DFT results

SrAuSn (P4/nmm)
functional: r2SCAN
ρλ figure of merit for c-axis transport: 89.36 10⁻¹⁶ Ω m²